Simulation summary

compound & space group & system & method & remark & result \\
\hline
Cu$_2$RhBa & R$\bar{3}$m, No. 166 & - & DFT (PBEsol) & without LO-TO splitting & highest phonon wavenumber at q = 0 (without LO–TO splitting) 233 cm⁻¹ \\
Ca$_3$AsF$_3$ & P2$_1$/m, No. 11 & - & GAM & doubtful: it includes the strain energy of another functional's geometry & formation energy from the elements -2.61 eV atom⁻¹ \\
In$_2$S$_2$Te & I4$_1$md, No. 109 & - & DFT-LDA & doubtful: it includes the strain energy of another functional's geometry & formation energy from the elements -0.48 eV atom⁻¹ \\
ZnBeGe$_2$N$_4$ & I$\bar{4}$, No. 82 & at 4.5 GPa & DFT (PBEsol) & - & wavenumber of the lowest-lying optical phonon at the Brillouin zone centre (negative if imaginary) 201.0 cm⁻¹; average high-frequency dielectric constant 5.694; polarization-averaged long-wavelength refractive index 2.386; linear birefringence (e-ray index minus o-ray index) 0.028 \\